DFT results

CCSD(T)//PBE0-D3(BJ) run on the gas-phase reaction ZrFCl3 → ZrCl3 + F (remark: not checked against measurements) finished: bond dissociation enthalpy at 298 K = 627.3 kJ/mol
rev-vdW-DF2 run on bare (1̄11) surface of the monoclinic polymorph of ZrO₂, ordered monolayer of the phosphonic acid C8H19O3P (R-PO(OH)2 → RPO3H* + H*, R = octyl, H* on a surface anion), Γ = 4.51 molecules nm⁻², 2/cell (remark: this kind of calculation missed its lab check; a proton has passed between the heads, so the equation gives their average form) finished: monolayer thickness (from the uncoated surface's top atom to the molecules', not counting H) = 12.1 Å
r2SCAN-D4/SMD//B3LYP-D4 with no outer waters run on displacement of 4 H₂O from [Ca(H₂O)₉]²⁺(aq) by C₂H₆O₇P₂²⁻(aq) to form [Ca(C₂H₆O₇P₂)(H₂O)₅](aq), ligand, in any protonation state: 1-hydroxyethane-1,1-diphosphonate (remark: the same calculation in ωB97M-V/SMD missed its lab check; the method's mean absolute error on like measurements is 8.8 log units) finished: log10 of the binding constant at 25 °C = 14.4
r2SCAN with half a core hole run on amorphous-phase InGaZnO₄, O atom (neighbours Zn at 2.09 Å (which has 3 O), In at 2.10 Å (6 O), In at 2.25 Å (5 O), In at 2.33 Å (6 O); 2.57 Å from the defect) at an O vacancy (charge 0; the missing O was bonded to 1 In, 1 Ga and 2 Zn; nearest metals Zn at 1.5 Å, Ga at 2.0 Å, Zn at 2.3 Å, In at 2.9 Å and Ga at 3.3 Å), spectrum broadened by 1 eV, photon energies calibrated using the experimental ZnO peak (remark: not checked against measurements; a learned potential made the glass) finished: peak cross-section of the O K-edge absorption (1st of 3 peaks) = 1.02 Mb, peak cross-section of the O K-edge absorption (2nd of 3 peaks) = 1.04 Mb, peak cross-section of the O K-edge absorption (3rd of 3 peaks) = 0.76 Mb
r2SCAN+rVV10 run on OH-terminated α-cristobalite SiO₂(101) bearing 4.9 single Si–OH groups per square nanometer, Si atom (in a molecule with no bond to the surface; bonded to O and 3 C) of intact adsorbed SiMe3(OEt), coverage = 0.61/nm2 finished: bond length Si-O = 1.68 Å, bond length Si-C = 1.86 Å, height above the adsorbate-free surface's top heavy atom = 2.3 Å
HSE06 on r2SCAN geometries run on amorphous InGaZnO_x (In/Ga/Zn molar ratio 1/1/2), O atom (of a hydroxyl; neighbours Zn at 2.13 Å (which has 4 O), In at 2.17 Å (5 O), In at 2.39 Å (5 O); H at 1.018 Å; 1.02 Å from the defect) at interstitial H (charge +1; as a hydroxyl; nearest metals In at 2.5 Å, Zn at 2.5 Å, In at 2.7 Å, In at 2.7 Å and Zn at 2.7 Å) (remark: such values missed their lab check; a learned potential made the glass) finished: quadrupole coupling C_Q of ¹⁷O = -2.65 MHz, field-gradient asymmetry η = 0.34
r2SCAN on HSE06 geometries run on sapphire (aluminium oxide), vacancy on the O sublattice, charge -1, spin 1/2, about C1 symmetry, nucleus: O with 4 Al at 1.81 to 2.02 Å, 4.29 Å from the atom with the most spin (remark: this charge is never the stable one) finished: quadrupole coupling eQVzz/h of ¹⁷O = 2.34 MHz, net spin on the atom (in its Voronoi cell) = 0.059 electrons
BEEF-vdW on rescaled rev-vdW-DF2 geometries run on CoSi(100) slab with one Sn atom substituted at the Si site 0.6 Å below its Co/Si-terminated surface, structural relaxation displaces tin from the site (remark: the same calculation in rev-vdW-DF2 missed its lab check on pure metals; the clean slab may be magnetic) finished: substitution energy (Sn taken from solid α-Sn, Si returned to solid Si) = 0.96 eV
optB88-vdW//rev-vdW-DF2 run on adlayer of Cp on Si-terminated PtSi(011) (axes b < a < c), supercell area of 1.58 nm² (remark: not checked against measurements) finished: mean formation energy per adsorbate (5.1 per nm², against CH4(g) and H2(g)) = 5.07 eV
r2SCAN ΔSCF on r2SCAN+rVV10 geometries run on uncovered (0001) face of ruthenium, C atom (bonded to 3 H and C) of intact adsorbed EtSH, coverage = 0.99/nm2 (remark: its lab check passed, but had no case like this; at best metastable, as a reacted form is lower) finished: core-level C 1s binding energy (from the Fermi level, calibrated to one measured line) = 285.18 eV
HSE06 ΔSCF on r2SCAN+rVV10 geometries run on (OH + H)/Si(100)-(2×1) (one pair per dimer, all OH on one side of the row), Cl atom (bonded to Si of the surface) of reacted ClF3 (split into Cl (on Si) and 3 × F (on Si)), coverage = 0.85/nm2 (remark: not checked against measurements; other products may be lower) finished: core-level Cl 2p3/2 binding-energy shift (relative to Cl bonded to 3 F in gaseous ClF3) = -8.93 eV
harmonic transition-state theory on optB88-vdW//rev-vdW-DF2 run on elementary step acac* + O* → CH₃C(O)CC(CH₃)O* + OH* on the (110) surface of molybdenum, acac: acetylacetonate (remark: the same calculation in rev-vdW-DF2 missed its lab check on barriers) finished: log10 of the forward rate constant in s⁻¹ (200 °C, per site at unit coverages) = -3.5, log10 of the forward rate constant in s⁻¹ (300 °C, per site at unit coverages) = -0.6, log10 of the forward rate constant in s⁻¹ (400 °C, per site at unit coverages) = 1.4, log10 of the backward rate constant in s⁻¹ (300 °C, per site at unit coverages) = 4.2
ωB97M-V/SMD//B3LYP-D4 with 12 explicit outer waters run on B(OH)₃(aq) + H₂O = B(OH)₄⁻ + H⁺ (remark: this method missed its lab check; the method's mean absolute error on like measurements is 1.6 log units) finished: pKa at 25 °C = 7.5, standard Gibbs energy of reaction at 25 °C = 42.6 kJ/mol
LC-ωPBE-D3(BJ)/SMD//B3LYP-D4 run on the aqueous cleavage of the Si-N bond of Si(CH3)(NH2)2-NHSiH3 (a cluster model of SiCN) by HF, 3 further explicit waters, etchant at 1 mol/L, associative path (remark: this method missed its lab check) finished: Gibbs energy of the seventh transition state relative to the separated reactants (Si-N breaks, 25 °C) = -0.3 kJ/mol, Gibbs energy of the product complex relative to the separated reactants (25 °C) = -63.9 kJ/mol
one-shot HSE06 on r2SCAN+rVV10 orbitals and geometries run on a free-standing (111) film of 5 cation layers cut from monoclinic (P21/c) HfO2, with 6 H2O taken up on each face per 49 Å² cell (remark: this method missed its lab check; some molecules are loosely bound and turn easily; sensitive to the arrangement of H; the k-mesh can miss a band edge) finished: ionisation energy (from the bulk band edge, mean of both faces) = 6.75 eV
r2SCAN+rVV10 run on a free-standing (100) film of 5 cation layers cut from rock salt (Fm-3m) AlN, bare (remark: not checked against measurements) finished: mean bond length in cation layer 1 (counted from the surface, mean of both faces) = 2.011 Å, mean bond length in cation layer 2 (counted from the surface, mean of both faces) = 2.022 Å, mean bond length in cation layer 3 (counted from the surface, mean of both faces) = 2.014 Å